LAK on r2SCAN geometries gives a Ga atom (neighbours O at 1.86, 1.88, 1.90, 1.97 and 2.00 Å; nearest metal Ga at 2.85 Å; 5.46 Å from the defect) at an O vacancy (charge +1; the missing O was bonded to 1 In and 2 Ga; nearest metals In at 2.1 Å, Ga at 2.2 Å, Ga at 2.4 Å, Ga at 2.8 Å and Ga at 2.8 Å) in amorphous In-Ga-O with In:Ga = 1:5 (remark: not checked against measurements; a learned potential made the glass; the isotropic part lacks core polarization; this form is never the stable one in HSE06) an isotropic hyperfine coupling a_iso of gallium-69 of 43.1 MHz, a principal value of A(⁶⁹Ga) with the smallest magnitude of 40.7 MHz, a principal ⁶⁹Ga hyperfine coupling constant of intermediate magnitude of 41.0 MHz and a ⁶⁹Ga hyperfine principal value (largest in magnitude) of 47.5 MHz.